Crystal; Space group; Case; Theory; Maximum local spin moment [Bohr magnetons]
NiLiSO4F; P-1, #2; -; DFT (PBEsol); 1.611
ReCsCl6; -; film with its surfaces parallel to the (11-20) planes, approximately 14 Å thick, indexed in the ordered unit cell, with F on the outermost Cl sites; r2SCAN meta-GGA; 1.443